Computed values

According to r2SCAN+rVV10, trigonal Ti<sub>2</sub>O(01-11) grown on tetragonal MgAs<sub>4</sub>(103) has a shortest interatomic distance across the interface of 2.42 Å and an interface dipole potential of -0.826 eV.
According to r2SCAN+rVV10, Fm-3m Cu(100) on C2/c LuNbO4(010) has a shortest interatomic distance across the interface of 2.05 Å and an interface dipole potential of 0.574 eV.
According to r2SCAN+rVV10, hexagonal Ru(0001) grown on tetragonal Cu<sub>2</sub>HgSiTe<sub>4</sub>(110) has a shortest interatomic distance across the interface of 2.28 Å and an interface dipole potential of 0.406 eV.
At the r2SCAN+rVV10 level, cubic RuAl(100) grown on cubic PbSe(100), coincidence cell 2 shows a shortest interatomic distance across the interface of 2.49 Å and an interface dipole potential of 0.376 eV.
At the r2SCAN+rVV10 level, tetragonal FePt(100) grown on α-SrTa<sub>2</sub>O<sub>6</sub>(100) shows a shortest interatomic distance across the interface of 2.12 Å and an interface dipole potential of 0.812 eV.
At the r2SCAN+rVV10 level, hexagonal Ti<sub>2</sub>AlC(0001) grown on monoclinic HfSe<sub>3</sub>(001) shows a shortest interatomic distance across the interface of 2.42 Å and an interface dipole potential of 0.0405 eV.
At the r2SCAN+rVV10 level, fcc Au(110) grown on tetragonal Sm<sub>2</sub>O<sub>2</sub>Te(102), coincidence cell 3 shows a shortest interatomic distance across the interface of 2.30 Å and an interface dipole potential of 1.92 eV.
At the r2SCAN+rVV10 level, cubic YZn(100) grown on monoclinic BiVO<sub>4</sub>(010) shows a shortest interatomic distance across the interface of 2.17 Å and an interface dipole potential of -1.92 eV.
According to r2SCAN+rVV10, I4/mmm WSi2(001) on P63cm GdInO3(10-10) has a shortest interatomic distance across the interface of 1.61 Å and an interface dipole potential of 1.44 eV.
According to r2SCAN+rVV10, cubic ZrB<sub>12</sub>(110) grown on orthorhombic RuSb<sub>2</sub>(110) has a shortest interatomic distance across the interface of 2.20 Å and an interface dipole potential of 0.612 eV.
According to r2SCAN+rVV10, cubic SrHg(110) grown on hexagonal LaBr<sub>3</sub>(10-11) has a shortest interatomic distance across the interface of 2.95 Å and an interface dipole potential of -0.995 eV.
According to r2SCAN+rVV10, hexagonal WC(11-20) grown on tetragonal Ba<sub>2</sub>OTe(001) has a shortest interatomic distance across the interface of 2.77 Å and an interface dipole potential of 2.32 eV.
At the r2SCAN+rVV10 level, Fm-3m PtSn2(110) on Pnma LaScO3(001), fit 2 shows a shortest interatomic distance across the interface of 2.12 Å and an interface dipole potential of 1.53 eV.
According to r2SCAN+rVV10, cubic FeNi<sub>3</sub>(100) grown on tetragonal KAlF<sub>4</sub>(001) has a shortest interatomic distance across the interface of 3.45 Å and an interface dipole potential of 0.551 eV.
According to r2SCAN+rVV10, cubic LaSe(100) grown on hexagonal Si<sub>3</sub>N<sub>4</sub>(10-10) has a shortest interatomic distance across the interface of 2.34 Å and an interface dipole potential of -2.45 eV.
At the r2SCAN+rVV10 level, cubic ScAl<sub>3</sub>(111) grown on rhombohedral Bi<sub>2</sub>GeTe<sub>4</sub>(0001) shows a shortest interatomic distance across the interface of 2.85 Å and an interface dipole potential of 0.0330 eV.
At the r2SCAN+rVV10 level, hexagonal Co(10-10) grown on tetragonal AlInAs<sub>2</sub>(100) [zincblende (110)], coincidence cell 2 shows a shortest interatomic distance across the interface of 2.28 Å and an interface dipole potential of 0.248 eV.
According to r2SCAN+rVV10, fcc Au(110) grown on rhombohedral NaHF<sub>2</sub>(01-12) has a shortest interatomic distance across the interface of 2.60 Å and an interface dipole potential of 0.498 eV.
According to r2SCAN+rVV10, hexagonal TiB<sub>2</sub>(0001) grown on tetragonal Ba<sub>4</sub>As<sub>2</sub>O(001), coincidence cell 3 has a shortest interatomic distance across the interface of 2.19 Å and an interface dipole potential of 3.16 eV.
According to r2SCAN+rVV10, Fm-3m Au(110) on R-3m CaGa2As2(11-20) has a shortest interatomic distance across the interface of 2.49 Å and an interface dipole potential of 1.38 eV.
At the r2SCAN+rVV10 level, AlB2-type YSi<sub>2</sub>(10-10) grown on tetragonal AlGaAs<sub>2</sub>(100) [zincblende (110)], coincidence cell 3 shows a shortest interatomic distance across the interface of 2.44 Å and an interface dipole potential of -0.384 eV.
At the r2SCAN+rVV10 level, monoclinic NbAs<sub>2</sub>(10-1) grown on tetragonal Ba<sub>3</sub>TiS<sub>5</sub>(001) shows a shortest interatomic distance across the interface of 2.24 Å and an interface dipole potential of 2.68 eV.
According to r2SCAN+rVV10, hexagonal TaSi<sub>2</sub>(10-10) grown on orthorhombic Ca<sub>3</sub>SiO(001) has a shortest interatomic distance across the interface of 2.62 Å and an interface dipole potential of 1.68 eV.
According to r2SCAN+rVV10, hexagonal Pd<sub>2</sub>Si(11-21) grown on tetragonal ZnF<sub>2</sub>(101) has a shortest interatomic distance across the interface of 1.78 Å and an interface dipole potential of -0.184 eV.
At the r2SCAN+rVV10 level, Cmcm CaAg(001) on P31c Si3N4(10-10) shows a shortest interatomic distance across the interface of 2.31 Å and an interface dipole potential of -2.19 eV.
According to r2SCAN+rVV10, trigonal BaMg<sub>2</sub>Bi<sub>2</sub>(0001) grown on orthorhombic PdP<sub>2</sub>O<sub>6</sub>(010) has a shortest interatomic distance across the interface of 1.91 Å.
At the r2SCAN+rVV10 level, fcc Al(111) grown on trigonal MgBe<sub>2</sub>N<sub>2</sub>(0001), coincidence cell 4 shows a shortest interatomic distance across the interface of 2.20 Å and an interface dipole potential of 1.80 eV.
At the r2SCAN+rVV10 level, fcc Ag(100) grown on orthorhombic Na<sub>2</sub>PtO<sub>2</sub>(011), coincidence cell 4 shows a shortest interatomic distance across the interface of 2.69 Å and an interface dipole potential of 2.11 eV.
At the r2SCAN+rVV10 level, monoclinic Bi<sub>2</sub>Se<sub>3</sub>O<sub>10</sub>(110) grown on cubic Si(111), coincidence cell 3 shows a shortest interatomic distance across the interface of 1.65 Å.
According to r2SCAN+rVV10, fcc Rh(100) grown on rock-salt LiF(100) has a shortest interatomic distance across the interface of 2.50 Å and an interface dipole potential of 1.89 eV.
According to r2SCAN+rVV10, fcc Cu(111) grown on corundum-type Mg<sub>4</sub>Nb<sub>2</sub>O<sub>9</sub>(0001), coincidence cell 2 has a shortest interatomic distance across the interface of 2.27 Å and an interface dipole potential of 1.42 eV.
At the r2SCAN+rVV10 level, R-3m PtCoO2(01-12) on R-3m LiRhO2(10-14) shows a shortest interatomic distance across the interface of 1.91 Å and an interface dipole potential of 0.998 eV.